First-principles data

Si(100)-(2×1) with the dangling bond of every dimer atom saturated by one Cl, Si atom (in SiH3; bonded to 3 H, and to Si of the surface) of reacted Si2H6 (split into ClH3Si (with Cl from the slab, with no bond to the surface) and SiH3 (on Si)), surface coverage 0.85 nm⁻² by PBEsol ΔSCF on r2SCAN+rVV10 geometries (remark: its lab check passed, but had no case like this; other products may be lower) -> Si 2p3/2 binding energy (referenced to the vacuum level of the adsorbate-free surface, calibrated to one measured line) 105.27 eV, Si 2p3/2 binding energy shift relative to the substrate peak 0.26 eV